Relaxed structures from a DFT study of the aqueous cleavage of the Si-N bond of Si(OH)3-N(CH3)SiH3 (a cluster model of SiCN) by H3PO4; 3 further explicit waters

They can include metastable forms and fragments. Learned potentials proposed many of the starting structures.

The reactants' complex (1 C, 18 H, 1 N, 10 O, 1 P and 2 Si atoms, singlet), relaxed in B3LYP-D4 in a continuum of water:
33
pbc="F F F"
C 0.788 1.444 2.601
N -0.157 1.33 1.432
Si -1.837 1.95 1.849
Si 0.564 1.944 -0.147
O 0.808 3.541 -0.012
O -0.604 1.752 -1.235
O 1.95 1.155 -0.362
O -1.453 -0.682 -1.581
P -1.424 -1.682 -0.447
O -0.983 -3.106 -0.983
O -2.903 -1.953 0.099
O -0.607 -1.284 0.759
O 0.513 -0.871 -3.507
O 1.431 -2.964 -1.974
O 2.056 -1.415 0.275
H 0.957 2.503 2.837
H 1.742 0.969 2.344
H 0.354 0.937 3.472
H -2.137 1.385 3.178
H -1.753 3.421 1.874
H -2.746 1.443 0.808
H 1.583 3.882 0.46
H -0.97 0.826 -1.396
H 2.055 0.184 -0.138
H 0.123 -1.116 -4.359
H -3.569 -2.102 -0.594
H -0.309 0.294 1.247
H -0.251 -0.786 -2.887
H 1.237 -2.25 -2.628
H -0.047 -3.114 -1.385
H 1.845 -2.493 -1.217
H 1.12 -1.491 0.591
H 2.621 -1.651 1.026

The products' complex (1 C, 18 H, 1 N, 10 O, 1 P and 2 Si atoms, singlet), relaxed in B3LYP-D4 in a continuum of water:
33
pbc="F F F"
C 0.345 -2.499 1.473
N 0.827 -1.851 0.217
Si 1.582 -2.953 -1.028
Si 0.852 1.832 0.855
O 2.032 0.765 0.498
O 0.022 1.348 2.161
O 1.555 3.277 1.14
O -2.158 1.789 -1.921
P -0.826 1.016 -1.551
O 0.053 0.973 -2.761
O -1.147 -0.305 -0.884
O -0.158 1.976 -0.444
O -3.79 1.952 0.148
O 2.686 0.87 -2.08
O -2.275 0.089 1.513
H 1.182 -3.005 1.971
H -0.438 -3.228 1.226
H -0.066 -1.726 2.133
H 1.959 -2.08 -2.155
H 0.535 -3.93 -1.379
H 2.745 -3.58 -0.372
H 2.385 0.786 -0.441
H 1.484 -1.082 0.459
H 1.008 4.017 1.443
H -2.808 1.877 -1.153
H -3.359 1.322 0.773
H 0.026 -1.325 -0.234
H -0.828 0.851 2.031
H -3.733 2.819 0.579
H 1.758 0.875 -2.434
H 3.079 0.047 -2.406
H -2.594 -0.691 1.991
H -1.936 -0.23 0.635

An intermediate (1 C, 18 H, 1 N, 10 O, 1 P and 2 Si atoms, singlet), relaxed in B3LYP-D4 in a continuum of water:
33
pbc="F F F"
C 3.507 1.105 -0.706
N 2.343 1.282 0.208
Si 1.773 2.994 0.347
Si 0.808 -0.002 -0.103
O 0.028 0.934 1.017
O 0.846 0.479 -1.696
O 1.812 -1.189 0.441
O -2.025 -1.781 1.522
P -1.619 -2.119 0.029
O -1.192 -3.541 -0.05
O -2.903 -1.918 -0.873
O -0.598 -1.075 -0.446
O -2.685 0.777 1.508
O -3.767 0.608 -1.006
O 1.476 -3.843 -0.093
H 4.391 1.629 -0.314
H 3.734 0.036 -0.804
H 3.264 1.508 -1.697
H 1.407 3.281 1.746
H 2.932 3.838 -0.036
H 0.669 3.242 -0.597
H -0.941 0.864 1.153
H 0.174 0.05 -2.245
H 1.623 -2.139 0.25
H -2.336 -0.837 1.652
H -3.146 1.287 2.191
H 2.656 1 1.144
H -3.321 1.152 -1.675
H -3.2 0.87 0.673
H -4.717 0.707 -1.184
H -3.231 -0.977 -0.958
H 0.485 -3.848 -0.069
H 1.752 -4.374 0.669
